{"compound": "Si–N bond cleavage in Si(CH₂SiH₃)(OH)₂-NHSiH₃ (SiCN cluster model) by HF₂⁻ and NH₄⁺ in aqueous solution", "system": "associative reaction path, 1 M etchant as a preformed complex, 3 added explicit waters", "method": "PBE0-D3(BJ)/SMD//B3LYP-D4", "remark": "this method missed its lab check", "complexation free energy at 25 °C (reactant complex minus separated reactants) [kJ mol⁻¹]": 7.3, "ΔG of TS1 for Si-F bond formation at 25 °C with respect to the separate reactants [kJ mol⁻¹]": 62.3, "relative Gibbs energy of the intermediate adduct (25 °C, separated reactants taken as zero) [kJ mol⁻¹]": 10.5, "ΔG_TS2 relative to the free reactants (Si-N breaking, T = 25 °C) [kJ mol⁻¹]": 15.4, "ΔG(separated reactants → product complex) at 25 °C [kJ mol⁻¹]": -29.2}
{"compound": "α-cristobalite SiO₂(101) surface with 4.9 single silanol groups per nm²", "system": "band of the bend of OH bonded to Si (mixed with the Si-O stretch of OH bonded to Si; motion of the slab's own bonds; the lower in wavenumber of 2 such; one mode per cell) at the reacting site before the step O-SiMe3* + Si2Cl6 → O-Si(SiCl3)Cl2* + SiMe3Cl (earlier: SiMe3(NMe2) binds at O-H and loses NMe2 as HNMe2; SiCl3 = trichlorosilyl), cell covering 1.6 square nanometres", "method": "DFT-PBEsol", "remark": "such values missed their lab check in r2SCAN+rVV10", "harmonic frequency [cm-1]": 873}
{"compound": "amorphous InZnO_x (In/Zn = 1/5)", "system": "O atom (neighbours Zn at 1.96 Å (which has 4 O), Zn at 2.01 Å (4 O), Zn at 2.04 Å (4 O), In at 2.17 Å (3 O); 2.91 Å from the defect) at an O vacancy (charge 0; the missing O was bonded to 2 In and 2 Zn; nearest metals In at 1.7 Å, Zn at 1.9 Å, Zn at 2.1 Å, In at 2.9 Å and Zn at 3.2 Å)", "method": "LAK on r2SCAN geometries", "remark": "such values missed their lab check; a learned potential made the glass; it may ionize in a larger cell", "¹⁷O NMR quadrupolar coupling parameter C_Q [MHz]": -0.86, "η_Q": 0.42}
{"compound": "In-for-P substitution near the interface of pseudomorphic In₀.₅Ga₀.₅As on InP(001)", "system": "5.2 Å into the InP from interface 1, at a site bonded to 4 In, Fermi level at the VBM of In0.5Ga0.5As, against tetragonal In and black P", "method": "HISS", "remark": "one site in one model; not converged with the cell's size; a hybrid's energy for a metal is a doubtful reference; not checked against measurements", "defect formation energy E_f for q = +2 [eV]": 3.03}